At the DFT (r2SCAN) level, Y12Fe6Ga intermetallic [Im-3, #204] shows a log moment slope with log volume of 0.82 and a hydrostatic bulk modulus of 53.7 GPa.
According to DFT (r2SCAN), AgSn4(PO4)6 [P-1] has a gap slope with pressure of 44.9 meV/GPa, a calculated gap slope with log volume of -2.91 eV, a calculated least direct gap slope with log volume of -2.93 eV and a hydrostatic bulk modulus of 64.8 GPa.
According to DFT (r2SCAN), Ti6PdGe [Pm-3] has an elastic constant (C11) of 231 GPa, an elastic constant (C12) of 89.6 GPa and an elastic constant (C44) of 57.1 GPa.
At the DFT (r2SCAN) level, Dy3O4Br [Cmcm, #63] shows a distance to the next valence band of 0.00 eV.
According to r2SCAN+U+rVV10, NaBiVCl6 [P-31c] has a volume of 26 Å³/atom.
According to DFT (r2SCAN), cobalt iron silicide (Co2FeSi) [P4/mmm, #123] has an electrons per atom (filled shells, Co 3d) of 7.9, a band centre from the Fermi level (filled shells, Co 3d) of -2.85 eV, an electrons per atom (filled shells, Fe 3d) of 6.6, a band centre from the Fermi level (filled shells, Fe 3d) of -3.74 eV, an electrons per atom (filled shells, Si 3p) of 3.2 and a band centre from the Fermi level (filled shells, Si 3p) of -5.24 eV.
According to DFT (r2SCAN), ZrPd8Sn2 intermetallic [C2/m, #12] has a colour CIELAB (L*) of 79, a colour CIELAB (a*) of -2, a colour CIELAB (b*) of 2 and a colour CIELAB (C*) of 2.
According to r2SCAN+rVV10, francium telluride (Fr2Te) [Fm-3m, #225] has a mean electron mass of 0.28 m_e.
At the DFT (r2SCAN) level, Ti4Ir7Sn6 intermetallic [Im-3m, #229] shows a mean Bader charge (Ti) of 1.48 e, a mean Bader charge (Ir) of -1.22 e and a mean Bader charge (Sn) of 0.44 e.
According to DFT (r2SCAN), hafnium vanadium indium carbide (Hf3VIn2C2) [P3m1, #156] has a states at the Fermi level of 0.33 per eV per atom.
At the DFT (r2SCAN) level, LaScZn intermetallic [P4/nmm, #129] shows a quadrupole coupling size (Sc) of 6.82 MHz, a highest NQR line (Sc) of 1.46 MHz, a field gradient Vzz (Zn) of 3.51 ×10²¹ V/m², a field gradient's asymmetry (Zn) of 0.00, a quadrupole coupling size (Zn) of 10.4 MHz and a highest NQR line (Zn) of 3.11 MHz.
At the r2SCAN+U level, MnPbTeO6 [P312, #149] shows a mean electron mass of 1.80 m_e.